Calculations on the 12-formula-unit anatase TiO<sub>2</sub> cell containing 2 Bi_Ti and 1 oxygen vacancy (V_O) (most stable configuration found, fully relaxed cell, P1 symmetry) with DD-PBE0 on r2SCAN+rVV10 geometries (remark: not checked against measurements; the anatase cell is partly reconstructed) yield a theoretical E<sub>g</sub> of 3.71 eV.
Calculations on perovskite-type SrHfO<sub>3</sub> (P21/c phase, (111) film, biaxial strain of -2%) with DD-PBE0 on r2SCAN+rVV10 geometries (remark: not checked against measurements) yield a theoretical E<sub>g</sub> of 6.38 eV.
Calculations on Sc-substituted wurtzite AlN (27.1% cation-site substitution) (fully relaxed, one Al<sub>35</sub>Sc<sub>13</sub>N<sub>48</sub> SQS, lowest unconstrained polarization switching pathway found for 48 f.u.) with HSE06 on r2SCAN+rVV10 geometries yield a theoretical E<sub>g</sub> (at the transition state) of 4.06 eV.
With HSE06 on r2SCAN+rVV10 geometries, we obtain for Lu-substituted wurtzite AlN (8.33% cation-site substitution) ((0001) film biaxially strained by 0%, one Al<sub>44</sub>Lu<sub>4</sub>N<sub>48</sub> SQS, P reversal in 48 f.u., lowest path found, path unconstrained) a theoretical E<sub>g</sub> (at the transition state) of 4.74 eV.
Calculations on monoclinic (P21/c) HfO<sub>2</sub>:Ce, 12.5% cation substitution, dopants in successive adjacent cation planes perpendicular to the polar phase's c direction (σ = 0, Hf<sub>28</sub>Ce<sub>4</sub>O<sub>64</sub> supercell) with LDA (remark: not checked against measurements) yield a theoretical E<sub>g</sub> (counting any defect levels) of 2.11 eV.
With HSE06 on r2SCAN+rVV10 geometries, we obtain for rock salt-type Al<sub>0.75</sub>Sc<sub>0.25</sub>N:Zn,Si (2.08% Zn, 2.08% Si, relative to all cations) (cell and ions relaxed to zero stress, single Al<sub>34</sub>Sc<sub>12</sub>SiZnN<sub>48</sub> SQS cell) (remark: this method missed its lab check) a theoretical E<sub>g</sub> (counting any defect levels) of 2.97 eV.
Calculations on tetragonal (P42/nmc) ZrO<sub>2</sub> co-doped with 3.12 at.% Al and 3.12 at.% Ta (cation basis) (cell and ions relaxed to zero stress, single Zr<sub>30</sub>AlTaO<sub>64</sub> SQS cell) with PBEsol (remark: not checked against measurements) yield a theoretical E<sub>g</sub> (counting any defect levels) of 3.84 eV.
With r2SCAN+rVV10, we obtain for a (001) superlattice composed of the perovskites SrTiO<sub>3</sub> and CaTiO<sub>3</sub> (1 and 1 cation planes in turn, stress-free, space group Pmc21) (remark: not checked against measurements) a theoretical E<sub>g</sub> of 2.72 eV.